Calculated properties

Crystal, Symmetry, System, Theory, Result
TlBC4N4, #119, -, HSE06, calculated minimum direct band gap 6.59 eV
Ir5Ta4Sb5, #82, non-spin-polarized, HSE06, calculated minimum direct band gap 2.06 eV; crystal density 13.07 g/cm3